Computed values

Within LDA, zincblende Si0.5Ge0.5 (ε_biax = -1.2% in the (110) plane) is found to have an E_strained − E_unstrained of 3.771 meV atom⁻¹ and an average in-plane normal stress (+ tensile, − compressive) of -2.472 GPa.